Simulation summary

Task: estimate the r2SCAN+rVV10 result for the band of the antisymmetric deformation of CH3 bonded to Si (6 modes per cell) at the reacting site after the step O-H* + SiMe3(NMe2) → O-SiMe3* + HNMe2 on (0001)-oriented SiC (4H polytype) with one OH bonded to each uppermost silicon atom (lateral cell size 1.0 nm²) (remark: not checked against measurements; an idealized termination; the product may have lower forms).
Answer: infrared intensity (per cell, field normal to the surface) 7.4 km/mol

Task: estimate the DFT-r2SCAN result for fcc Cu Σ7 (321)[-111] symmetrical tilt boundary containing C (solute concentration at the boundary of 1 atom/0.96 nm²) (remark: this method missed its lab check).
Answer: segregation energy from an interstitial site in bulk Cu (negative if bound) (most stable site) -0.70 eV

Task: estimate the PBE0-D3(BJ)//ωB97X-D3(BJ) result for the gas-phase dissociative ionization e⁻ + Au(PMe3) → Au + PMe3⁺ + 2 e⁻ (remark: not checked against measurements).
Answer: thermochemical threshold energy at 0 K 9.02 eV

Task: estimate the rev-vdW-DF2 result for CH3NHCH2 adsorbed on Si-terminated CoSi2(111) (remark: this method missed its lab check).
Answer: formation energy (against CH4(g), NH3(g) and H2(g)) 1.40 eV

Q: What does DFT-r2SCAN give for an O atom (neighbours Zn at 1.90 Å (which has 3 O), Zn at 1.95 Å (4 O), In at 2.14 Å (6 O); 2.79 Å from the defect) at an O vacancy (charge +1; the missing O was bonded to 1 In and 3 Zn; nearest metals Zn at 1.7 Å, Zn at 1.7 Å, Zn at 1.9 Å, In at 2.4 Å and Ga at 3.6 Å) in amorphous In-Ga-Zn oxide (In:Ga:Zn = 1:1:4) (remark: not checked against measurements; a learned potential made the glass; this form is never the stable one in HSE06)?
A: The isotropic ¹⁷O hyperfine coupling is -66.4 MHz, the principal ¹⁷O hyperfine value (smallest in size) is -51.8 MHz, the principal ¹⁷O hyperfine value (middle in size) is -52.2 MHz and the principal ¹⁷O hyperfine value (largest in size) is -95.2 MHz.

Q: What does DFT-r2SCAN give for a free-standing 1.78 nm thick (110) film of Mo [Im-3m] (8 atomic layers, with 7.1 H atoms/nm² adsorbed in an ordered layer on the top face) (remark: not checked against measurements)?
A: The adsorption energy per H atom (against ½ H2, negative if bound, without zero-point energy) is -0.81 eV.

Q: What does r2SCAN+rVV10 give for a Br atom (bonded to Hf, and to Hf of the surface) of intact adsorbed HfBr4 on amorphous HfO2 bearing 6.7 OH groups per square nanometer (coverage = 0.84/nm2) (remark: one small patch, and a learned potential made the glass)?
A: The bond length Br-Hf is 2.66 Å, the bond length Br-Hf (to the surface) is 2.97 Å and the height above the adsorbate-free surface's top heavy atom is -0.4 Å.

Task: estimate the LAK on r2SCAN geometries result for a Ga atom (bonded to 4 O; 2.43 Å from the defect) at interstitial H (charge +1; as a hydroxyl; nearest metals Zn at 2.3 Å, Ga at 2.4 Å, Zn at 2.9 Å, Zn at 3.0 Å and In at 3.0 Å) in amorphous indium gallium zinc oxide with an atomic ratio of In:Ga:Zn = 2:1:1 (remark: such values missed their lab check; a learned potential made the glass; the structure isn't a minimum in HSE06; the sign means little, as η is near 1).
Answer: quadrupole coupling C_Q of ⁷¹Ga -10.2 MHz